First-principles data

| compound | symmetry | system | theory | remark | result |
|---|---|---|---|---|---|
| KMg4Sb3 | P4/mmm, no. 123 | - | r2SCAN meta-GGA | - | E_form -0.6 eV atom⁻¹ |
| MnS4Sn | P2/m, no. 10 | - | r2SCAN+rVV10 | - | average volume per atom 21 Å^3/atom |
| Ca2O3Sr | P-3m1, no. 164 | - | SOGGA11 | - | hole effective mass (harmonic mean over directions) 0.922 m₀; modulus of rigidity (Hill average) 56.40 GPa; isotropic Young's modulus in the Voigt–Reuss–Hill (VRH) scheme 136.7 GPa; C11 155.1 GPa; C12 43.25 GPa |
| AlGa2NSb2 | Imm2, no. 44 | - | DFT (PBEsol) | - | average volume per atom 21 Å^3/atom |
| O4PtRu | Cmmm, no. 65 | (001) plane strained biaxially by +1.2% | MS1 | - | electronic density of states near the Fermi level (within about 0.2 eV) 0.551 states/eV per atom; ΔE vs. the undeformed cell 3.584 meV per atom; average in-plane stress (tensile positive) 4.878 GPa |
| AuIrV6 | Pm-3, no. 200 | - | DFT (PBEsol) | without LO-TO splitting | highest phonon wavenumber at q = 0 (without LO–TO splitting) 302 1/cm |
| Ge4HfNi4Ti2Zr | Pm, no. 6 | shear strain of +1.12% between the [010] and [001] directions | PET-MAD-S 1.6 (machine-learned potential) | - | ΔE vs. the undeformed cell 0.628 meV per atom; shear stress 1.034 GPa |
| AlInMgSc | Pmmm, no. 47 | - | PET-OMat-S (machine-learned potential) | without LO-TO splitting | highest phonon wavenumber at q = 0 (without LO–TO splitting) 281 1/cm |